{"compound": "amorphous multicomponent oxide with In, Ga and Zn cations in a mole ratio of 1:1:2", "system": "Zn atom (bonded to 4 O; 3.18 Å from the defect) at an O vacancy (charge +2; the missing O was bonded to 2 In and 2 Zn; nearest metals Zn at 2.3 Å, In at 2.3 Å, In at 2.4 Å, Zn at 2.9 Å and Zn at 3.2 Å)", "method": "DFT-r2SCAN", "remark": "such values missed their lab check; a learned potential made the glass; includes a lasting rearrangement of the glass", "⁶⁷Zn C_Q [MHz]": 25.9, "ηQ": 0.62}
{"compound": "amorphous In-Zn-O with In:Zn = 2:1", "system": "Zn atom (bonded to 4 O; 4.00 Å from the defect) at an O vacancy (charge 0; the missing O was bonded to 4 In; nearest metals In at 1.4 Å, In at 2.0 Å, In at 2.4 Å, In at 2.8 Å and Zn at 3.7 Å)", "method": "HSE06 on r2SCAN geometries", "remark": "such values missed their lab check; a learned potential made the glass", "⁶⁷Zn C_Q [MHz]": 22.2}
{"compound": "amorphous Ga-Zn oxide (Ga:Zn = 1:5)", "system": "Zn atom (bonded to 3 O and 1 H; to 4 O without the defect; 1.90 Å from the defect) at an O vacancy holding one H (charge -1; as H on metal; the missing O was bonded to 2 Ga and 1 Zn; nearest metals Ga at 1.6 Å, Zn at 2.0 Å, Ga at 2.9 Å, Zn at 3.0 Å and Zn at 3.3 Å)", "method": "DFT-r2SCAN", "remark": "such values missed their lab check; a learned potential made the glass; metals trap two of the electrons, and in HSE06 such forms are almost never as stable as charge +1", "⁶⁷Zn C_Q [MHz]": 28.0, "ηQ": 0.52}
{"compound": "amorphous In-Ga-Zn oxide (In:Ga:Zn = 5:1:6)", "system": "Zn atom (bonded to 4 O; 3.38 Å from the defect) at an O vacancy holding one H (charge -1; as H on metal; the missing O was bonded to 3 In and 1 Ga; nearest metals In at 2.2 Å, In at 2.6 Å, Ga at 2.7 Å, In at 2.8 Å and In at 3.3 Å)", "method": "LAK on r2SCAN geometries", "remark": "such values missed their lab check; a learned potential made the glass; it may ionize in a larger cell; metals trap two of the electrons, and in HSE06 such forms are almost never as stable as charge +1", "⁶⁷Zn C_Q [MHz]": 18.8}
{"compound": "amorphous In-Zn-O with In:Zn = 1:3", "system": "Zn atom (bonded to 4 O at 2.00 to 2.06 Å), defect-free, quenched sample 7", "method": "DFT-r2SCAN", "remark": "such values missed their lab check; a learned potential made the glass", "⁶⁷Zn C_Q [MHz]": 33.1, "ηQ": 0.11}
{"compound": "amorphous In-Zn-O with In:Zn = 1:2", "system": "Zn atom (bonded to 4 O; 2.77 Å from the defect) at an O vacancy (charge +2; the missing O was bonded to 3 Zn; nearest metals Zn at 2.1 Å, Zn at 2.2 Å, Zn at 2.8 Å, Zn at 2.8 Å and Zn at 3.2 Å)", "method": "DFT-r2SCAN", "remark": "such values missed their lab check; a learned potential made the glass", "⁶⁷Zn C_Q [MHz]": 28.5, "ηQ": 0.69}
{"compound": "amorphous multicomponent oxide with In, Ga and Zn cations in a mole ratio of 1:3:6", "system": "Zn atom (bonded to 4 O at 1.93 to 2.00 Å), defect-free, quenched sample 7", "method": "HSE06 on r2SCAN geometries", "remark": "such values missed their lab check; a learned potential made the glass", "⁶⁷Zn C_Q [MHz]": -15.1}
{"compound": "amorphous In-Zn-O with In:Zn = 5:1", "system": "Zn atom (bonded to 4 O; 3.32 Å from the defect) at an O vacancy holding one H (charge +1; as H on metal; the missing O was bonded to 3 In and 1 Zn; nearest metals In at 2.1 Å, In at 2.2 Å, In at 2.6 Å, Zn at 3.3 Å and In at 3.4 Å)", "method": "DFT-r2SCAN", "remark": "such values missed their lab check; a learned potential made the glass", "⁶⁷Zn C_Q [MHz]": 36.2, "ηQ": 0.46}
{"compound": "amorphous multicomponent oxide with In, Ga and Zn cations in a mole ratio of 2:3:1", "system": "Zn atom (bonded to 5 O; 2.01 Å from the defect) at an O vacancy (charge +2; the missing O was bonded to 2 In, 1 Ga and 1 Zn; nearest metals In at 2.0 Å, Zn at 2.0 Å, In at 2.4 Å, Ga at 2.6 Å and Ga at 3.6 Å)", "method": "DFT-r2SCAN", "remark": "such values missed their lab check; a learned potential made the glass", "⁶⁷Zn C_Q [MHz]": -16.6, "ηQ": 0.72}
{"compound": "amorphous Ga-Zn-O with Ga:Zn = 1:1", "system": "Zn atom (neighbours O at 1.87, 1.94 and 1.96 Å; nearest metal Zn at 2.85 Å; 2.32 Å from the defect) at interstitial H (charge +1; as a hydroxyl; nearest metals Zn at 2.3 Å, Zn at 2.3 Å, Ga at 2.4 Å, Zn at 2.5 Å and Ga at 3.0 Å)", "method": "DFT-r2SCAN", "remark": "such values missed their lab check; a learned potential made the glass", "⁶⁷Zn C_Q [MHz]": 50.0, "ηQ": 0.56}
{"compound": "amorphous Ga-Zn-O with Ga:Zn = 1:2", "system": "Zn atom (bonded to 4 O; 3.88 Å from the defect) at interstitial H (charge -1; as a hydroxyl; nearest metals Zn at 2.4 Å, Zn at 2.4 Å, Ga at 2.5 Å, Zn at 2.9 Å and Zn at 3.1 Å)", "method": "HSE06 on r2SCAN geometries", "remark": "such values missed their lab check; a learned potential made the glass; metals trap two of the electrons, and in HSE06 such forms are almost never as stable as charge +1; includes a lasting rearrangement of the glass", "⁶⁷Zn C_Q [MHz]": -24.8}
{"compound": "amorphous In-Ga-Zn oxide (In:Ga:Zn = 2:1:2)", "system": "Zn atom (bonded to 4 O; 2.76 Å from the defect) at interstitial H (charge +1; as a hydroxyl; nearest metals Ga at 2.5 Å, Ga at 2.5 Å, Zn at 2.6 Å, In at 2.7 Å and In at 2.7 Å)", "method": "HSE06 on r2SCAN geometries", "remark": "such values missed their lab check; a learned potential made the glass; includes a lasting rearrangement of the glass", "⁶⁷Zn C_Q [MHz]": 14.3}
{"compound": "amorphous In-Zn-O with In:Zn = 1:5", "system": "Zn atom (bonded to 4 O; 3.36 Å from the defect) at an O vacancy (charge +2; the missing O was bonded to 2 In and 2 Zn; nearest metals Zn at 2.0 Å, In at 2.4 Å, Zn at 2.6 Å, In at 2.9 Å and Zn at 3.3 Å)", "method": "LAK on r2SCAN geometries", "remark": "such values missed their lab check; a learned potential made the glass", "⁶⁷Zn C_Q [MHz]": 13.8}
{"compound": "amorphous In-Ga-Zn oxide (In:Ga:Zn = 5:1:3)", "system": "Zn atom (bonded to 4 O at 1.92 to 2.04 Å) (the 2nd highest in coupling of 3 such), defect-free, quenched sample 5", "method": "HSE06 on r2SCAN geometries", "remark": "such values missed their lab check; a learned potential made the glass", "⁶⁷Zn C_Q [MHz]": 19.1}
{"compound": "amorphous multicomponent oxide with In, Ga and Zn cations in a mole ratio of 1:1:4", "system": "Zn atom (bonded to 4 O; 3.92 Å from the defect) at an O vacancy (charge +2; the missing O was bonded to 1 Ga and 3 Zn; nearest metals Ga at 1.8 Å, Zn at 2.0 Å, Zn at 2.3 Å, Zn at 2.5 Å and Ga at 2.9 Å)", "method": "LAK on r2SCAN geometries", "remark": "such values missed their lab check; a learned potential made the glass; the sign means little, as η is near 1", "⁶⁷Zn C_Q [MHz]": -11.0}
{"compound": "amorphous multicomponent oxide with In, Ga and Zn cations in a mole ratio of 1:3:2", "system": "Zn atom (bonded to 4 O; 3.38 Å from the defect) at interstitial H (charge +1; as a hydroxyl; nearest metals Ga at 2.3 Å, Ga at 2.4 Å, Zn at 2.5 Å, Zn at 2.9 Å and Ga at 3.1 Å)", "method": "LAK on r2SCAN geometries", "remark": "such values missed their lab check; a learned potential made the glass; includes a lasting rearrangement of the glass", "⁶⁷Zn C_Q [MHz]": -18.4}